First-principles data

compound	system	observed	functional	ionization potential (IP) [eV]
Hf2Zr3S10	Se substituting for S (site 2 of 5) in a sheet, 1 in 20	-	LDA	6.55
GaP	(110) surface plane, slab thickness = 5.8 Å	ionisation energy = 5.98 eV (single crystal, (110) face, 1x1 surface)	GGA-PBEsol	5.40